Calculated properties

Crystal & Case & Functional & Remark & Result \\
\hline
lone Ir adatom on an Cu-doped Ir(111) surface (1/4 of top-layer sites substituted) & - & r2SCAN+rVV10 & the added element's arrangement is assumed & distance to the nearest Ir atom (at its lowest site) 2.42 Å; height above the clean surface's outermost atom (at its lowest site) 1.68 Å; Bader charge (at its lowest site) -0.12 e; magnitude of its Hirshfeld spin moment (at its lowest site) 0.54 μB \\
H interstitial in 3:1:1 (In:Ga:Zn) amorphous In-Ga-Zn oxide & 168-atom model no. 4, E$_F$ = E$_{CBM}$, chemical potential from ½H$_2$ & HSE06 & a learned potential made the glass; not checked against measurements; includes a lasting rearrangement of the glass & formation energy at the most stable site (charge -1, as a hydroxyl beside two trapped electrons) 0.71 eV \\
interstitial H in amorphous In-Ga-Zn oxide (In:Ga:Zn = 1:4:1) & 174-atom sample no. 2, Fermi level at the conduction band minimum, against ½H2 & HSE06 & a learned potential made the glass; the activation energy is too high, to judge by measurements & lowest formation energy plus long-range migration barrier (charge +1) 0.89 eV \\
ferroelectric orthorhombic HfO$_2$ & Ti-for-Hf substitution, spin state with total moment 1 μB for defect charge +1 and 0 μB for defect charge 0 & HSE06 + one-dimensional multiphonon theory & the same atoms are lower as another defect; from an extrapolated curve; near or past the s-wave limit, so it only shows fast capture; such values missed their lab check badly, and real capture can be far faster & direct multiphonon capture cross-section at 300 K (hole capture at charge 0) 1.5e-15 cm²; direct multiphonon capture cross-section at 150 K (hole capture at charge 0) 5.9e-16 cm²; direct multiphonon capture cross-section at 450 K (hole capture at charge 0) 2.4e-15 cm²; direct multiphonon capture coefficient at 300 K (hole capture at charge 0) 9.2e-09 cm³/s; activation energy of the capture cross-section near 300 K (hole capture at charge 0) 0.04 eV \\